BeAg2PbSe4 (space group I-4) | PBEsol (remark: without LO-TO splitting) | highest zone-center phonon frequency 469 cm-1